Calculated properties

At the GGA-PBEsol level, ordered Ge0.25Si0.75 (#156) shows an average volume per atom of 20.6 Å³/atom.